zinc telluride in F-43m, cubic, tellurium divacancy (V_Te–V_Te)
functional: r2SCAN meta-GGA
remark: v_Te–v_Te can rearrange into a lower defect; v_Te can rearrange into a lower defect
binding energy of the complex for V_Te•• + V_Te•• → (V_Te-V_Te)•••• (energy released on pairing): -1.22 eV
binding energy of the complex for V_Te× + V_Te•• → (V_Te-V_Te)•• (energy released on pairing): 0.57 eV
binding energy of the complex for V_Te× + V_Te× → (V_Te-V_Te)× (energy released on pairing): 0.56 eV

Mn4BaO8 in I4/m, tetragonal, (110) surface plane, half a layer of O termination above half a layer of Ba, half a layer of O and Mn
functional: r2SCAN meta-GGA
surface energy per unit area: 1.39 J/m^2